Computed values

rhombohedral GeSb₂SeTe₃ in R3m, free-standing 2D crystal, 1L | DFT (LDA) | cleavage energy 0.4 J/m²
MgZn2As2P4 in P-42m | DFT (LDA) (remark: doubtful: the cell and its end members may not have kept one structure) | energy of mixing from Mg3As2P4 and Zn3As2P4 in the P-43m structure 0.494 meV/atom
hexagonal Pb₂Mo in P6₂22, (0001) surface, film thickness 7.6 Å | PW91 | work function 3.5 eV
trigonal SnGe₄C in P3m1, (11-20) surface, film thickness 3.9 Å | DFT-PBEsol | density of states within about 0.2 eV of the Fermi level 0.709 states/eV per atom
rhombohedral Ga₄P₂AsSb in R3m, (11-20) surface, film thickness 8.1 Å | DFT-PBE | mean distance to the nearest neighbour 2.418 Å | distance between the film's outermost nuclei 7.354 Å | shortest distance between two atoms 2.352 Å
hexagonal titanium aluminium carbide 312 in P6₃/mmc, Ti-site Hf (Hf_Ti) (3-fold site), 1 of 24 replaced | MACE-MPA-0 (machine-learned potential) | substitution energy 0.3 eV
Co3Ag in Pmmn, (100) surface, 6.2 Å film | DFT-PBEsol | work function 5.0 eV
trigonal ordered GaSe₀.₅S₀.₅ in P-3m1 | WC | calculated band gap 1.0 eV